First-principles data

* FeTiF₆ (space group P1̄), on the lattice of MnTiF6: r2SCAN calculated E_g 0.16 eV
* SrZrTeO₆ (space group P312): HSE12s calculated E_g 4.90 eV
* Mg2SnS3 (space group P-3m1): PBEsol calculated E_g 0.93 eV
* In2PbI5Cl (space group P1): LDA calculated E_g 0.97 eV
* CdZnTe₂ (space group Pmc2₁), +3% shear strain between [100] and [001]: r2SCAN calculated E_g 1.37 eV
* Ge₂Sn₃S₇Se₃ (space group P3m1), on the lattice of Ti2Sn3S7Se3: HSE06+D3(BJ) calculated E_g 0.84 eV
* Sr2CuAg (space group P4/mmm): HSE06 calculated E_g 0.00 eV
* Hg₄SSeTe₂ (space group P3m1): HSE03 calculated E_g 0.00 eV
* MgZr₃ (space group Pmmn): WC calculated E_g 0.00 eV
* Mg₄ZnS₂Se₃ (space group Imm2), -1.5% biaxial strain in the (001) plane: r2SCAN calculated E_g 3.19 eV
* layered LiNbO₂, +1% uniaxial strain along [11-20]: HSE06 calculated E_g 2.28 eV
* LaCoAl (space group C2/m): r2SCAN calculated E_g 0.00 eV
* Rb2SiGeH6 (space group Pm): evGW@r2SCAN calculated E_g 4.89 eV
* wurtzite-derived Mg₂SbN₃ (space group Cmc2₁): DD-r2SCANH+SOC calculated E_g 3.34 eV
* SiSn (space group P6₃mc): HSE12 calculated E_g 1.15 eV
* WV₃C₄ (space group Pmm2): HSE06 calculated E_g 0.00 eV
* In₆SeS₃ (space group Pm): HISS calculated E_g 0.00 eV
* Mg₇Se₂Te₅ (space group R3m), +5.4% shear strain between [11-20] and [0001]: CAM-B3LYP (remark: doubtful: the k-mesh, or the interpolation on it, may be too coarse) calculated E_g 7.67 eV
* Sn3S3Se2Te (space group P3m1): HSE03 calculated E_g 0.00 eV
* In2AlGaSe4 (space group P1), -0.8% biaxial strain in the (001) plane: PBEsol calculated E_g 0.21 eV
* Li₆SbAs (space group P6̄m2), 1 + 1 superlattice: LC-ωPBE calculated E_g 4.90 eV
* Ag₂HgGeS₂Te₂ (space group C2), -4.5% uniaxial strain along [010]: r2SCANh calculated E_g 0.73 eV
* NaTbO₂ (space group I4₁/amd): HSE06 calculated E_g 4.46 eV
* Al₅P₂AsBi₂ (space group C2): HSE06 calculated E_g 1.58 eV